Simulation summary

SevenNet-l3i5 (machine-learned potential) predicts that SrSbO3 (No. 148) has a max. Γ phonon freq. (computed cell) of 582.7 cm⁻¹.
GGA-PBEsol predicts that ZrNiSi4 (No. 166) has a stiffness matrix element C44 of 97.91 GPa, a ħω_p (directional average) of 3.145 eV, a direction-averaged ρλ of 26.38 10⁻¹⁶ Ω m², a ρλ perpendicular to the c-axis of 36.56 10⁻¹⁶ Ω m², a VRH Poisson's ratio of 0.273 and a polycrystalline longitudinal sound velocity of 7.174 km/s.
PET-OMat-S (machine-learned potential) predicts that BeAg2SnTe4 (I-42m) has a Voigt–Reuss–Hill shear modulus of 15.67 GPa, a modulus of elasticity (Hill average) of 41.72 GPa, a stiffness matrix element C11 of 53.92 GPa, a stiffness matrix element C12 of 36.40 GPa, a stiffness matrix element C13 of 32.73 GPa and a stiffness matrix element C33 of 59.22 GPa.
PET-OMat-S (machine-learned potential) gives Rh2CdHg3 (Cmmm) (-3% uniaxial strain along [010]) a ΔE vs. the undeformed cell of 3.334 meV/atom and a uniaxial stress σ (positive in tension) of -1.863 GPa.
HSE06 hybrid DFT gives CaZn2GaSi (I4mm) a bulk modulus B_0 of 67 GPa.
GGA-PBEsol gives In5As3SO2 (No. 25) (-1.6% uniaxial strain along [100]) (remark: without LO-TO splitting) an ω_max(Γ) of 498 cm⁻¹.
HSE06+D3(BJ) predicts that MoSTe (No. 8) has a theoretical band-gap energy of 1.06 eV.
r2SCAN meta-GGA gives PtRhAl2 (No. 225) a formation energy from the elements of -1.06 eV per atom.